We ran optB88-vdW//r²SCAN+rVV10 on the reaction Mo(cht)(CO)2* + H2 → MoH(cht)(CO)2* + H* (with that H on an atom that held the fragment, with further changes of bonds) on non-crystalline HfO2 (OH coverage 6.7 nm⁻²) carrying the Mo(cht)(CO)2* fragment of Mo(cht)(CO)3 → Mo(cht)(CO)2* + CO (lateral cell area: 1.19 nm²) (remark: not checked against measurements; one patch of a glass that a learned potential made; other bonds change too; the precursor's own reaction is doubtful; the reference surface relaxed to a lower form; the saddle may be that of another motion; the surface rearranged as it relaxed) and found that its ETS − EIS, with the adsorbed state as initial state (IS) is 0.89 eV and its ΔETS (vs. separated reactants) is 0.76 eV.